Calculated properties

Crystal; Symmetry; System; Functional; Remark; Result
PbZrO3; Pbam; Be on Zr's site, with the pure elements as reservoirs; rev-vdW-DF2 with HSE06 band edges; not checked against measurements; "defect formation enthalpy with the Fermi energy at midgap 4.65 eV; defect charge state q (E_F at midgap) -2 e"
Sb_3/m-HfO2(-111) with 2.3 terminal OH/nm² and 2.3 bridging OH/nm²; -; unreacted with the surface; DFT (PBEsol); the same calculation in r2SCAN+rVV10 missed its lab check; flat-lying to heaped or upright conversion energy 0.04 eV
elementary step W(CH3)6(ads) + H(ads) → W(CH3)5(ads) + CH4(ads) on tetragonal WSi2(112) (Si termination) precovered with 7.2 H nm⁻²; -; 1.24 nm² cell; harmonic transition-state theory on r²SCAN+rVV10//rev-vdW-DF2; "the same calculation in rev-vdW-DF2 missed its lab check on clean surfaces' barriers; the layer rearranges into a higher form than its reference, and a lower one may exist; may be too fast, as any rise to the separated fragments isn't counted"; "base-10 logarithm of the per-site forward rate constant in s⁻¹ at 200 °C and unit coverages 7.2; base-10 logarithm of the per-site forward rate constant in s⁻¹ at 300 °C and unit coverages 8.1; base-10 logarithm of the per-site forward rate constant in s⁻¹ at 400 °C and unit coverages 8.7"
amorphous Si3N4 (NH2: 4.3 nm⁻², NH: 4.3 nm⁻²); -; "C atom (bonded to 2 H and 2 C; one of 2 alike) of intact adsorbed butanal, coverage 0.86 per nm²"; PBEsol ΔSCF on r²SCAN+rVV10 geometries; "not checked against measurements; one small patch, and a learned potential made the glass; the surface is metastable, as it has a lower form; at best metastable, as a reacted form is lower"; core-level C 1s binding-energy shift (relative to C bonded to 2 H and 2 C in gaseous butanal, a mean over 2 such atoms) -1.51 eV
amorphous gallium-zinc oxide (5:1 Ga:Zn); -; "O atom (bonded to 2 Ga and 1 Zn; 3.28 Å from the defect) at an O vacancy (charge 0; the missing O was bonded to 3 Ga; nearest metals Ga at 1.4 Å, Ga at 1.6 Å, Ga at 2.6 Å, Ga at 3.3 Å and Ga at 3.3 Å)"; r2SCAN meta-GGA; "such values missed their lab check; a learned potential made the glass; includes a lasting rearrangement of the glass"; "¹⁷O quadrupolar coupling constant C_Q 5.30 MHz; EFG tensor asymmetry 0.70"
clean c-TaN(100) with a distorted structure; -; "surface Ta atom (bonded to 5 N, and to N of the adsorbate; 0.5 Å below the adsorbate-free surface's top heavy atom; one of 2 alike) beside intact adsorbed Ta(NMe2)5, coverage 0.65 per nm²"; r²SCAN ΔSCF on r²SCAN+rVV10 geometries; "its lab check passed, but had no case like this; the thin slab distorts; the surface is metastable, as it has a lower form; partly dissociated, with a bond stretched by over 18%; the slab is probably too thin, so it may be 0.4 eV off; its calibration, in a metal, may not carry over"; E_B(Ta 4f7/2) (E_F = 0, calibrated to one experimental line) 23.86 eV
wurtzite AlN; P6_3mc, hexagonal; substitutional molybdenum impurity at the aluminum site (Mo_Al), charge +1, spin 1, about C3v symmetry, nucleus: Mo with 4 N at 1.96 to 2.06 Å, part of the defect and with the most spin; DD-PBE0 on HSE06 geometries; "transition-metal guests' couplings missed their lab check; the orbital term is left out, and may be large"; "⁹⁵Mo Fermi-contact hyperfine constant 76.1 MHz; molybdenum-95 axial hyperfine coupling b (A∥ = a + 2b) -8.93 MHz"
MgCp2 adsorbed on bare wurtzite ZnO(10-10); -; coverage 0.75 per nm², intact; r²SCAN+rVV10; partly dissociated, with a bond stretched by over 18%; "deformation energy of the substrate 1.45 eV; deformation energy of the adsorbate 2.82 eV; interaction term of the adsorption energy, with adsorbate and surface in their deformed geometries -7.49 eV; E_ads,nl (nonlocal dispersion part of the adsorption energy) -0.74 eV"
O/Mo(110) (2×1), θ = 0.5 ML, threefold-hollow adsorption; -; one impact of a neutral 50 eV Ar atom, incident along the normal, aimed at a point 0.1 Å from the highest Mo atom, on a line that passes 1.77 Å from O 1.1 Å above the top and 1.78 Å from O 1.1 Å above the top, slab at 0 K, depths below the host's highest atom, negative above it; r²SCAN molecular dynamics; one trajectory, not a mean; "projectile's kinetic energy 0.8 fs into the simulation 50.03 eV; projectile's kinetic energy 5 fs into the simulation 49.92 eV; projectile's kinetic energy 9.2 fs into the simulation 49.28 eV; projectile's kinetic energy 13.5 fs into the simulation 46.40 eV; projectile's kinetic energy 18 fs into the simulation 32.08 eV; projectile's kinetic energy 21.3 fs into the simulation 7.69 eV"
gaseous MoCl4(thf)2; -; name: tetrachlorobis(tetrahydrofuran)molybdenum; ωB97X-D3(BJ); -; "Hirshfeld charge on Mo 0.59 e; Hirshfeld net atomic charge on each chlorine -0.29 e; Hirshfeld charge on each tetrahydrofuran ligand 0.29 e; Hirshfeld spin density on Mo 1.59; integrated spin density on each Cl atom (Hirshfeld partitioning) 0.08; Hirshfeld spin population on each tetrahydrofuran ligand 0.03"
H/Ge(110) surface, H-covered everywhere but the reaction site; -; reaction F* + H* → HF(g) (recombinative desorption) at two top atoms that face each other across a trough (Ge-F and Sn-H), 1.36 nm² cell; HSE06-D3(BJ)//r²SCAN+rVV10; not checked against measurements; "energy change of reaction, final state = separated products 1.69 eV; ΔE_r to the adsorbed product state, prior to desorption 1.15 eV; desorption energy of the gaseous product 0.54 eV"
near-interface O vacancy complexed with 2 H atoms at o-Hf0.5Zr0.5O2(100)/a-SiO2; -; 5.9 Å into the orthorhombic Hf0.5Zr0.5O2 from interface 1; HISS; "one site in one model; the same calculation in HSE06 missed its lab check"; "trap level E_t(+2/0) referenced to E_V of orthorhombic Hf0.5Zr0.5O2 4.04 eV; trap level E_t(0/-1) referenced to E_V of orthorhombic Hf0.5Zr0.5O2 5.64 eV; trap level E_t(-3/-4) referenced to E_V of orthorhombic Hf0.5Zr0.5O2 6.38 eV"